First-principles data

monoclinic La₂ScAlO₆ in P2₁/c, No. 14, at a temperature of 300 K by DFT-r2SCAN → phonon frequency below which 50% of the heat is carried 60 cm^-1, phonon frequency below which 90% of the heat is carried 343 cm^-1
hexagonal La₃MnAlS₇ in P6₃, No. 173 by DFT-r2SCAN → mean onsite force constant of the lanthanum atoms 111 N/m, mean onsite force constant of the manganese atoms 73 N/m, mean onsite force constant of the aluminum atoms 215 N/m, mean onsite force constant of the sulfur atoms 109 N/m
KMg(NH)(NH2) in Pnma, electrons by r2SCAN + spin-orbit coupling → Seebeck coefficient at 900 K and a carrier concentration of 1e+18 cm⁻³ -528 μV/K, Seebeck coefficient at 900 K and a carrier concentration of 1e+19 cm⁻³ -332 μV/K, Seebeck coefficient at 900 K and a carrier concentration of 1e+20 cm⁻³ -152 μV/K
Ba2YTaO6 in I4/m, at 300 K by DFT-r2SCAN → phonon frequency below which 50% of the heat is carried 123 cm^-1, phonon frequency below which 90% of the heat is carried 322 cm^-1
3R-ZrCl₂ by r2SCAN+rVV10 → max. phonon frequency 357 cm^-1, frequency of the highest longitudinal optical (LO) mode at the Γ point 351 cm^-1, mean phonon frequency 217 cm^-1, Debye temp. (from avg. phonon frequency) 417 K, widest gap in the phonon density of states 16 cm^-1, zero-point vibrational energy 40.4 meV per atom
rhombohedral Ba₄NdMn₃O₁₂ in R3̄m, No. 166, at a temperature of 300 K by r2SCAN+U → frequency below which phonons contribute 50% of κ_L in 100 nm grains 87 cm^-1, frequency below which phonons contribute 90% of κ_L in 100 nm grains 323 cm^-1
SrTa2O6 in C2/m by DFT-r2SCAN → mean onsite force constant of the strontium atoms 111 N/m, mean onsite force constant of the tantalum atoms 618 N/m, mean onsite force constant of the oxygen atoms 246 N/m
monoclinic CoGeS in P2₁/c, No. 14 by HSE06 + spin-orbit coupling → intrinsic S at T = 300 K (DOS scattering model) 632 μV/K, intrinsic S at T = 600 K (DOS scattering model) 333 μV/K, intrinsic S at T = 900 K (DOS scattering model) 232 μV/K
orthorhombic SrZn₂O₃ in Immm, No. 71 by DFT-r2SCAN → d_NN(Zn–O) 1.96 angstrom, d_NN(Sr–O) 2.66 angstrom
hexagonal La₃AlVS₇ in P6₃, No. 173, at a temperature of 600 K by DFT-r2SCAN → a-axis κ_ph within one 100 nm crystallite 0.81 W/(m·K), κ_L along b in a single 100 nm grain 0.81 W/(m·K), c-axis κ_ph within one 100 nm crystallite 1.3 W/(m·K)
CaNiIn2 in Cmcm by DFT-r2SCAN → bulk resistivity at room temperature 15.0 μΩ·cm
trigonal Cs₂LiScI₆ in P3̄m1, No. 164 by r2SCAN and r2SCAN+rVV10 → static relative permittivity 8.4
tetragonal RbNbO(AsO₄)Cl in P4/nmm, No. 129 by DFT-r2SCAN → d_NN(As–O) 1.68 angstrom, d_NN(Nb–O) 1.71 angstrom, d_NN(Nb–Cl) 2.68 angstrom, d_NN(Rb–O) 3.14 angstrom
tetragonal Ba₂InO₃Br in P4/nmm, No. 129, p-type conduction by HSE06 + spin-orbit coupling → Seebeck coefficient at 900 K and a carrier concentration of 1e+18 cm⁻³ 643 μV/K, Seebeck coefficient at 900 K and a carrier concentration of 1e+19 cm⁻³ 445 μV/K, Seebeck coefficient at 900 K and a carrier concentration of 1e+20 cm⁻³ 248 μV/K, Seebeck coefficient at 900 K and a carrier concentration of 1e+21 cm⁻³ 78 μV/K
cubic PtIn₆Ga₂O₈ in Fm3̄m, No. 225, free carriers (electrons) by r2SCAN + spin-orbit coupling (remark: The undoped crystal's own electrons and holes change the coefficient by 10 μV/K or more up to 10¹⁸ per cm³ at 900 K, and the second set's often at heavier doping and lower temperature too. Those values hang on the gap, and on giving electrons and holes the same relaxation time. r2SCAN usually makes a gap too narrow. HSE06 gives these bands a gap of 1.47 eV) → Seebeck coefficient at 300 K and a carrier concentration of 1e+18 cm⁻³ -241 μV/K, Seebeck coefficient at 300 K and a carrier concentration of 1e+19 cm⁻³ -87 μV/K, Seebeck coefficient at 300 K and a carrier concentration of 1e+20 cm⁻³ -26 μV/K
LaOSe in Cmce, electrons by HSE06 + spin-orbit coupling → Seebeck coefficient at 300 K and a carrier concentration of 1e+18 cm⁻³ -698 μV/K, Seebeck coefficient at 300 K and a carrier concentration of 1e+19 cm⁻³ -500 μV/K, Seebeck coefficient at 300 K and a carrier concentration of 1e+20 cm⁻³ -304 μV/K, Seebeck coefficient at 300 K and a carrier concentration of 1e+21 cm⁻³ -118 μV/K
cubic Be₃N₂ in Ia3̄, No. 206 by DFT-r2SCAN (remark: without LO-TO splitting) → ω_max(Γ) 1006 cm^-1
monoclinic Ba₂In₂O₅ in C2/m, No. 12 by DFT-r2SCAN → highest polar longitudinal optical phonon frequency 633 cm^-1
tetragonal CoMnTeO₆ in P4₂nm, No. 102 by r2SCAN+U → one-dimensional r.m.s. amplitude of vibration of cobalt atoms at 0 K 0.037 angstrom, one-dimensional r.m.s. amplitude of vibration of manganese atoms at 0 K 0.034 angstrom, one-dimensional r.m.s. amplitude of vibration of tellurium atoms at 0 K 0.027 angstrom, one-dimensional r.m.s. amplitude of vibration of oxygen atoms at 0 K 0.053 angstrom
trigonal LaCu₃S₃ in P3̄1m, No. 162, at a temperature of 300 K by DFT-r2SCAN → frequency below which phonons contribute 50% of κ_L in 100 nm grains 48 cm^-1, frequency below which phonons contribute 90% of κ_L in 100 nm grains 84 cm^-1
orthorhombic SrSnS₃ in Cmcm, No. 63 by DFT-r2SCAN (remark: without LO-TO splitting) → ω_max(Γ) 338 cm^-1
cubic Tl₂TeCl₆ in Fm3̄m, No. 225, p-type conduction by r2SCAN + spin-orbit coupling → (PF/τ)_max (300 K) 20 ×10¹⁰ W/(m K² s), (PF/τ)_max (600 K) 29 ×10¹⁰ W/(m K² s), (PF/τ)_max (900 K) 32 ×10¹⁰ W/(m K² s)
orthorhombic Li₄SnS₄ by DFT-r2SCAN → high-frequency dielectric constant 4.16, ionic permittivity 6.27, refractive index n 2.04, birefringence Δn 0.139, sub-bandgap reflectance 0.117, electronic part of the polarisability (α_el) 21.9 Å³ per formula unit
tetragonal Mn₂FeF₆ in P4₂/mnm, No. 136, at a temperature of 300 K by r2SCAN+U → phonon frequency below which 50% of the heat is carried 78 cm^-1, phonon frequency below which 90% of the heat is carried 187 cm^-1
orthorhombic Cs₂Ni₃S₄ in Fmmm, No. 69, at a temperature of 600 K by DFT-r2SCAN → median group velocity of heat-carrying phonons along the direction of lowest thermal conductivity 0.76 km/s, median relaxation time of heat-carrying phonons along the lowest-κ direction 3.9 ps
tetragonal IrGa₃ in P4₂/mnm, No. 136, p-type conduction by HSE06 + spin-orbit coupling → Seebeck coefficient at 900 K and a carrier concentration of 1e+18 cm⁻³ 3 μV/K, Seebeck coefficient at 900 K and a carrier concentration of 1e+19 cm⁻³ 10 μV/K, Seebeck coefficient at 900 K and a carrier concentration of 1e+20 cm⁻³ 74 μV/K, Seebeck coefficient at 900 K and a carrier concentration of 1e+21 cm⁻³ 129 μV/K
CaTi2O4-type MgAl₂O₄, at a temperature of 600 K by DFT-r2SCAN → a-axis lattice thermal conductivity 9.4 W/(m·K), lattice thermal conductivity along [010] 7.1 W/(m·K), LTC along the c-axis 6.3 W/(m·K)
monoclinic Ho₂O₂(SO₄) in C2/c, No. 15, free carriers (electrons) by DFT-HSE06 → (PF/τ)_max (300 K) 5.1 ×10¹⁰ W/(m K² s), (PF/τ)_max (600 K) 14 ×10¹⁰ W/(m K² s), (PF/τ)_max (900 K) 22 ×10¹⁰ W/(m K² s)
monoclinic Cu₃MnSe₂S₂ in C2, No. 5 by DFT-r2SCAN → mean onsite force constant of the copper atoms 86 N/m, mean onsite force constant of the manganese atoms 145 N/m, mean onsite force constant of the selenium atoms 117 N/m, mean onsite force constant of the sulfur atoms 132 N/m
orthorhombic Ca₃MgO₄ in Cmmm, No. 65, at a temperature of 300 K by DFT-r2SCAN → frequency below which phonons contribute 50% of κ_L in 100 nm grains 138 cm^-1, frequency below which phonons contribute 90% of κ_L in 100 nm grains 342 cm^-1
tetragonal ZnIn₂SnSb₄ in I4̄2m, No. 121, at a temperature of 600 K by r2SCAN+rVV10 → a-axis κ_ph within one 100 nm crystallite 2.5 W/(m·K), κ_L along b in a single 100 nm grain 2.5 W/(m·K), c-axis κ_ph within one 100 nm crystallite 2.4 W/(m·K)
trigonal Li₃PrSb₂ in P3̄m1, No. 164, free carriers (electrons) by DFT-HSE06 → maximum power factor divided by relaxation time at 600 K with a Seebeck coefficient magnitude of at least 100 μV/K 28 ×10¹⁰ W/(m K² s), maximum power factor divided by relaxation time at 900 K with a Seebeck coefficient magnitude of at least 100 μV/K 61 ×10¹⁰ W/(m K² s)